the reaction Mo(CH3)F4* → MoF4* + CH3* on Mo(110)
functional: RPBE//rev-vdW-DF2
forward activation barrier from the adsorbed reactant: 0.78 eV

W2NiP3 (space group C2/m, #12), r²SCAN geometry, b < c < a setting
functional: PBEsol + Boltzmann transport with a constant mean free path
remark: the same calculation in r2SCAN missed its lab check
ordinary RH at 295 K (low-field limit, directional average, negative if electron-like): 0.836 ×10⁻¹⁰ m³/C

clean (100) surface of TiN, F atom (in F2S, which has no bond to the surface; bonded to S; one of 2 alike) of reacted SF6 (split into F2S (with no bond to the surface) and 4 × F (on Ti)), surface concentration Γ = 0.86 nm⁻²
functional: r2SCAN on r2SCAN+rVV10 geometries
remark: other products may be lower
Bader charge on F in the ground state: -0.66 e

Si dangling bond (backed by two Ge and one O) with added CH3 near the interface of HfO2/SiO2 on Si0.75Ge0.25(001) strained to Si, 0.4 Å into Si0.75Ge0.25 from interface 4, bottom Si0.75Ge0.25 (001) face / SiO2
functional: r²SCAN
remark: one site in one model; shallow levels aren't counted; a lower structure may be missing
charge state with the lowest formation energy at every Fermi level in the Si0.75Ge0.25 gap: 0.00 e

am-SiO2 with a surface OH concentration of 4.1 per nm², Hf atom (in HfI2; bonded to 2 I, and to 2 O of the surface) of the adsorbed product of the step O-H* + O-HfI3* → (O)2HfI2* + HI (earlier: HfI4 binds at O-H and loses I as HI), surface concentration Γ = 0.69 nm⁻²
functional: HSE06 ΔSCF on r2SCAN+rVV10 geometries
remark: its lab check passed, but had no case like this; one small patch, and a learned potential made the glass; the surface is metastable, as it has a lower form; its calibration, in a metal, may not carry over; the product may have lower forms; less sure for a transition metal in a compound
EB(Hf 4f7/2) (adsorbate-free surface E_vac = 0, calibrated to one experimental line): 22.93 eV

an N dangling bond (backed by two Si) near the interface of Si3N4 on Si(001), 4.1 Å into the amorphous Si3N4 from interface 2, total charge 0, reaction: N• + H2 → N-H + H
functional: HISS
remark: one path at one site in one model; the start was held apart, and is no minimum; the H2 is bound to the site; the released atom ends up bonded, not free; a carrier stays in the bands, so the reacting atoms have another charge; not checked against measurements
reaction energy, ΔE: -0.91 eV

clean (010)-oriented NiSi surface (Pnma convention, b shorter than a and c), C atom (bonded to H, N and C) of intact adsorbed pyridine, surface concentration Γ = 0.89 nm⁻²
functional: r2SCAN+rVV10
remark: the thin slab distorts; the surface is metastable, as it has a lower form
C-H bond distance: 1.09 Å
C-N bond distance: 1.34 Å
bond length d(C-C): 1.40 Å
height above the topmost non-hydrogen atom of the adsorbate-free surface: 1.9 Å

amorphous HfO2 film surface with an areal OH density of 6.7/nm², reaction [C3H7O]* + HfCp(NMe2)3 → NMe2* + [C3H7O]Hf(C5H5)(NMe2)2 (HfCp(NMe2)3 = (cyclopentadienyl)tris(dimethylamido)hafnium) at a full inhibitor layer of isopropanol (bound by iPrOH + OH* → C3H7O* + H2O; 5.0 per nm²), less one molecule per cell,, surface cell area 1.19 nm², p = 10 Pa
functional: transition-state theory on HSE06-D3(BJ)//r2SCAN+rVV10
remark: not checked against measurements; from a constrained structure, not a true saddle; one patch of a glass that a learned potential made; with estimated vibrations
Arrhenius activation energy at 250 °C, relative to the adsorbed state: 4.35 eV
decadic logarithm of the rate coefficient in s⁻¹ for reaction out of the adsorbed state at 250 °C: -33.8
log10 of the reactive sticking probability at 250 °C: -46.8

model native oxide of Mo: a-MoO3, 4.1 OH nm⁻², reaction Ru(tmm)(CO)3 → Ru(tmm)(CO)2* + CO (Ru(tmm)(CO)3 = tricarbonyl(trimethylenemethane)ruthenium) at a full inhibitor layer of (dimethylamino)trimethylsilane (bound by SiMe3(NMe2) + H* → SiC3H9* + C2H7N; 2.7 per nm²), less one molecule per cell,, surface cell area 1.46 nm², p = 10 Pa
functional: transition-state theory on optB88-vdW//r2SCAN+rVV10
remark: not checked against measurements; a structure isn't fully relaxed; from a constrained structure, not a true saddle; one patch of a glass that a learned potential made; with estimated vibrations
log10(r_net / s⁻¹) per site at 150 °C, competing reactions neglected: -9.6
log10(r_net / s⁻¹) per site at 250 °C, competing reactions neglected: -7.8
log10(r_net / s⁻¹) per site at 350 °C, competing reactions neglected: -6.6

the reaction SiH4* + Cl* → SiH3* + HCl* on Si-terminated CoSi2(111)
functional: harmonic transition-state theory on r2SCAN+rVV10//rev-vdW-DF2
remark: the same calculation in rev-vdW-DF2 missed its lab check on barriers; only an estimate, as no saddle converged
log10 of the reverse rate constant in s⁻¹ at 300 °C, per site at unit coverages: 8.6

amorphous InGaZnO4 (cooled at 3 K/ps), O atom (neighbours Zn at 1.88 Å (which has 3 O), In at 2.10 Å (5 O), In at 2.17 Å (4 O); 4.32 Å from the defect) at an O vacancy holding one H (charge 0; as H on metal; the missing O was bonded to 1 In, 1 Ga and 1 Zn; nearest metals Zn at 1.7 Å, In at 2.0 Å, Ga at 2.4 Å, Ga at 3.4 Å and Ga at 3.6 Å)
functional: r²SCAN
remark: a learned potential made the glass; this form is never the stable one in HSE06
integrated s spin density within the atom's PAW sphere: 0.008 electrons
on-site p spin magnetisation within the PAW radius: 0.073 electrons

single Sr atom on defective monolayer h-BN (free-standing, 4-atom vacancy: one B and its three first neighbours)
functional: r2SCAN+rVV10
remark: not checked against measurements
penetration barrier through the sheet from the landing site: 1.51 eV

single W atom on S-deficient freestanding monolayer 1T-SnS2, with a closest pair of S atoms removed from the top and bottom surfaces
functional: RPBE on r2SCAN+rVV10 geometries
remark: the same calculation in r2SCAN+rVV10 missed its lab check; a lower state that displaces an atom of the sheet isn't counted
E_ads at the most favorable site, referenced to the isolated atom, positive for binding: 5.98 eV
energy relative to an adatom on the pristine sheet at its deepest site: -0.78 eV

an O vacancy near the interface of SiO2 on the polar faces of GaN, 1.2 Å into the amorphous SiO2 from interface 1, the Ga face, (0001), of GaN against SiO2, at a site bonded to 1 Ga + 1 Si
functional: HISS
remark: one site in one model; shallow levels aren't counted
equilibrium charge state with EF = E_VBM of GaN: 2 e
stable defect charge state at EF = EC of GaN: 0.00 e

gas-phase reaction InI → In + I
functional: r2SCAN-D4//PBE0-D3(BJ)
remark: not checked against measurements; spin-orbit coupling is treated only roughly
bond dissociation enthalpy, ΔH_298: 311.1 kJ mol⁻¹

amorphous In-Ga oxide (In:Ga = 1:2), interstitial H (charge 0; as H on metal; nearest metals Ga at 2.1 Å, Ga at 2.5 Å, In at 2.5 Å, Ga at 2.6 Å and Ga at 3.1 Å)
functional: HSE06 on r2SCAN geometries
remark: not checked against measurements; a learned potential made the glass; this form is never the stable one in HSE06
RMS field spread σB of the whole In, Ga and H EPR hyperfine pattern about its center of gravity: 25.3 mT
rms width of the whole ESR spectrum from In, Ga and H hyperfine coupling with the dominant nucleus omitted: 11.9 mT
PR_spin (fraction of cell, ≈180 atoms): 0.020